Simulation summary

With DD-PBE0 on HSE06 geometries, we obtain for V_Hf-V_O in baddeleyite-type hafnium dioxide (charge -3, spin 1/2, on the O site with 3 Hf at a mean 2.08 Å, about C1 symmetry, nucleus: Hf with 6 O at 2.04 to 2.24 Å, 3.38 Å from the atom with the most spin) (remark: hardly checked against measurements for such a metal; the orbital term is left out, and may be large; the isotropic part lacks core polarization) an isotropic ¹⁷⁷Hf hyperfine coupling a of 152 MHz and an axial ¹⁷⁷Hf hyperfine coupling b (A∥ = a + 2b) of 11.6 MHz.